Calculated properties

Q: What does HSE06+D3(BJ) give for Zr$_3$STe$_3$Se$_2$ (space group P1, no. 1)?
A: The V/N is 25.9 A^3/atom.

Task: estimate the PBEsol result for In$_2$GeS (space group I$\bar{4}$2d, no. 122).
Answer: G$_{Hill}$ 20.91 GPa, Hill-averaged Young's modulus 55.06 GPa, single-crystal elastic constant C11 64.90 GPa, single-crystal elastic constant C12 42.92 GPa, single-crystal elastic constant C13 40.71 GPa and single-crystal elastic constant C33 71.48 GPa

Q: What does r2SCAN give for Sc$_2$RhPt (space group P4/mmm, no. 123)?
A: The calculated E$_{gap}$ is 0.00 eV.

Q: What does PBEsol give for Rb$_2$SeBr$_4$ (space group I4/mmm, no. 139)?
A: The calculated E$_{gap}$ is 1.77 eV.

Task: estimate the BEEF-vdW result for KAgTe (space group P4/nmm, no. 129).
Answer: calculated minimum direct band gap 0.844 eV

Task: estimate the r2SCAN result for Sr$_4$MgZnAl$_2$In$_4$ (space group P1, no. 1).
Answer: ρ 4.724 g cm⁻³, average distance from each atom to its closest neighbor 3.003 angstrom, lattice parameter a 6.337 angstrom, b 6.340 angstrom, lattice parameter c 9.400 angstrom and average distance d$_{avg}$ from Mg to the 4 nearest atoms 2.956 angstrom

Task: estimate the PBEsol result for SrCaPb$_2$O$_6$ (space group Pmc2$_1$, no. 26).
Answer: calculated minimum direct band gap 0.959 eV

Q: What does PBEsol give for SrAg2SiSTe3 (space group Cm) (on the lattice of BaAg2SiSTe3) (remark: without LO-TO splitting)?
A: The highest phonon wavenumber at q = 0 (without LO–TO splitting) is 482 cm-1.

Task: estimate the HSE06 result for SiO$_2$ (space group Ama2, no. 40).
Answer: ρ 2.142 g cm⁻³, average distance from each atom to its closest neighbor 1.609 angstrom, lattice parameter a 8.356 angstrom, b 8.848 angstrom, lattice parameter c 5.039 angstrom and average of the 4 shortest interatomic distances from the Si site 1.609 angstrom
When SiO2 (amorphous, fused quartz) is measured, the density is 2200 kg/m³ (298 K).

Task: estimate the r2SCAN result for Ti$_2$Pt (space group I4/mmm, no. 139) (remark: without LO-TO splitting).
Answer: highest phonon wavenumber at q = 0 (without LO–TO splitting) 331 cm-1

Task: estimate the rev-vdW-DF2 result for LaPdSi (space group I4$_1$md, no. 109).
Answer: average DOS within approximately ±0.2 eV of the Fermi level 0.619 states/eV per atom

Q: What does PET-OMAD-S (machine-learned potential) give for WN (space group Pm$\bar{3}$m, no. 221) (remark: without LO-TO splitting)?
A: The highest phonon wavenumber at q = 0 (without LO–TO splitting) is 627 cm-1.

Task: estimate the HSE06 result for Cd$_3$In$_2$GaP$_3$Se$_3$ (space group Cm, no. 8) (-0.8% biaxial strain parallel to (010)) (remark: without LO-TO splitting).
Answer: highest phonon wavenumber at q = 0 (without LO–TO splitting) 351 cm-1

Task: estimate the HSE06 result for Sm$_6$ZnCu$_2$Al$_3$ (space group Cmmm, no. 65) (remark: doubtful: it includes the strain energy of another functional's geometry).
Answer: E$_{mix}$ (ref. Sm$_2$ZnAl and Sm$_2$CuAl, both P4/mmm) -6.571 meV atom⁻¹

Q: What does r2SCAN give for ZrNbV2Ge2 (space group P4mm)?
A: The lattice parameter a is 3.648 angstrom, the lattice parameter c is 7.234 angstrom, the ρ is 7.438 g cm⁻³ and the average distance from each atom to its closest neighbor is 2.619 angstrom.

Task: estimate the PET-OMAD-S (machine-learned potential) result for LiCu$_2$Si (space group Fm$\bar{3}$m, no. 225) (at 5 gigapascals).
Answer: G$_{Hill}$ 57.52 GPa, Hill-averaged Young's modulus 150.4 GPa, single-crystal elastic constant C11 158.4 GPa, single-crystal elastic constant C12 116.3 GPa, single-crystal elastic constant C44 109.6 GPa and Poisson's ratio (Hill) 0.308